| compound | system | method | remark | energy change on moving the solute from a substitutional site in bulk IrAl to the most stable segregation site [eV] |
|---|---|---|---|---|
| substitutional W at the Al site of the Σ5 (310)[001] symmetric tilt grain boundary in CsCl-type IrAl | one solute atom per 0.85 nm² | PBEsol | not checked against measurements | -2.26 |